Computed values

[r2SCAN] ZrSSe, two-dimensional crystal: ΔHf = -1.68 eV atom⁻¹
[PBEsol] TaVS5 (tantalum vanadium sulfide) (I4mm): ΔHf = -0.43 eV atom⁻¹
[PBEsol] Ni-Au-Sn compound Ni5AuSn2 (Amm2): ΔHf = -0.16 eV atom⁻¹
[PET-OMAD-S (machine-learned potential)] molybdenum mononitride (I4/mmm) (remark: doubtful: it includes the strain energy of another functional's geometry): ΔHf = -0.35 eV atom⁻¹; vs experimental value: MoN (phase not stated): formation enthalpy -70 kJ/mol
[PBEsol] Hf2Ti2CrC5 (hafnium titanium chromium carbide) (R-3m): ΔHf = -0.70 eV atom⁻¹
[PBEsol] Ba2SnPbO6 (barium tin lead oxide) (P4/mmm): ΔHf = -1.98 eV atom⁻¹
[LDA] Cu-Ni compound CuNi (P-6m2): ΔHf = 0.02 eV atom⁻¹
[PBE] Sc5GaN6 (scandium gallium nitride) (C2/m) (remark: doubtful: it includes the strain energy of another functional's geometry): ΔHf = -1.59 eV atom⁻¹